DFT results

formula; symmetry; case; theory; calculated E_g^dir [eV]
ordered Ge0.5Si0.5O2; P21; under biaxial strain of +0.75% in the (001) plane; PBE; 3.962
ordered Sn0.2Si0.8C; P3m1; -; GW (G0W0 from PBE); 3.390